Calculated properties

## BN in F-43m, interstitial B (Bᵢ), charge 0, spin 1/2, about C2v symmetry, nucleus: B with 4 N at 1.52 to 1.57 Å, 3.55 Å from the atom with the most spin, mean of 4 alike
DD-PBE0 on HSE06 geometries results
¹¹B Fermi contact term A_iso: 4.48 MHz
A_dip(¹¹B) (A∥ = A_iso + 2A_dip): 0.80 MHz
¹¹B quadrupolar coupling constant CQ: 0.26 MHz
local spin population from Voronoi analysis: 0.005 electrons